Computed values

r2SCAN with half a core hole run on low-density non-crystalline InGaZnO4 (mass density 4.75 g/cm³), O atom (neighbours Ga at 1.85 Å (which has 5 O), Ga at 1.85 Å (4 O), Zn at 2.08 Å (4 O)), defect-free, quenched sample 6, 1 eV broadening, energy scale calibrated to ZnO's measured peak (remark: such values missed their lab check; a learned potential made the glass) finished: onset of the O K-edge absorption (where the cross-section reaches 0.25 Mb) = 532.50 eV, centroid of the O K-edge absorption (over 528 to 548 eV) = 539.16 eV, peak energy of the O K-edge absorption (1st of 3 peaks) = 535.2 eV, peak energy of the O K-edge absorption (2nd of 3 peaks) = 539.2 eV, peak energy of the O K-edge absorption (3rd of 3 peaks) = 545.6 eV
r2SCAN with half a core hole run on amorphous 1:2:1 indium-gallium-zinc oxide, O atom (neighbours Ga at 1.83 Å (which has 4 O), Ga at 1.86 Å (4 O), In at 2.14 Å (6 O)), defect-free, quenched sample 6, 1 eV broadening, energy scale calibrated to ZnO's measured peak (remark: such values missed their lab check; a learned potential made the glass) finished: onset of the O K-edge absorption (where the cross-section reaches 0.25 Mb) = 532.39 eV, centroid of the O K-edge absorption (over 528 to 548 eV) = 539.21 eV, peak energy of the O K-edge absorption (1st of 2 peaks) = 538.0 eV, peak energy of the O K-edge absorption (2nd of 2 peaks) = 539.8 eV